Sc4CoRh2Ga (R-3m) by r2SCAN => plasma energy ħω_p 2.43 eV, v_F,rms 2.92 ×10⁵ m/s, product of electrical resistivity ρ and carrier mean free path λ 26.4 ×10⁻¹⁶ Ω m², min. plasma freq. 1.77 eV, maximum plasma frequency 2.70 eV, ρλ along the most favorable axis 21.6 ×10⁻¹⁶ Ω m²
SrSn2GeBr8 (P2/m) by r2SCAN+rVV10 => Sn 5s orbital occupancy per atom 2.0, occupied Sn 5s band center relative to the valence band maximum -5.46 eV, Sn 5p orbital occupancy per atom 1.4, Ge 4s orbital occupancy per atom 1.9, occupied Ge 4s band center relative to the valence band maximum -6.84 eV, Ge 4p orbital occupancy per atom 1.6
Sr2Zn4Ge3Bi (P-4m2) by r2SCAN => B_0 59 GPa
Ac2VN3 (C2/c) by r2SCAN => average volume per atom 16.7 Å³/atom
BaPr2MnS5 (I4/mcm) by r2SCAN => Mn quadrupolar coupling magnitude 28.7 MHz, highest pure quadrupole resonance frequency of manganese 8.61 MHz
Tl3LaNp2Se6 (C2/m) by r2SCAN+rVV10 => energy above hull (E_hull) 0.0 meV per atom, E_coh 4.57 eV per atom, density 7.69 g/cc, ΔE_f with SOC -1.390 eV per atom
Rb2CePmS4 (P2/m) by r2SCAN+rVV10 (remark: 4f levels left out) => calculated band gap 0.69 eV
Mg4AuIn2 (I4/mmm) by r2SCAN => imaginary dielectric function ε_2 (interband only) at 0.5 eV 90, imaginary dielectric function ε_2 (interband only) at 0.75 eV 59, imaginary dielectric function ε_2 (interband only) at 1 eV 45, imaginary dielectric function ε_2 (interband only) at 1.25 eV 40, imaginary dielectric function ε_2 (interband only) at 1.5 eV 33, imaginary dielectric function ε_2 (interband only) at 2 eV 17
Ac2TlIn (Fm-3m) by r2SCAN => shortest Ac–In bond length 3.57 Å, shortest Ac–Tl bond length 3.57 Å
Y2Cu3Ga (Fmmm) by r2SCAN => L* value 87, a* -4, b* (CIELAB color) 24, CIELAB chroma C* 25
CuN4O10 (P2_1/m) by HSE06 => calculated lowest direct bandgap 3.42 eV
Fe5(PO4)4 (P-1) by r2SCAN+U => C11 128 GPa, C12 66.4 GPa, C13 44.4 GPa, C22 183 GPa, C23 52.4 GPa, C33 141 GPa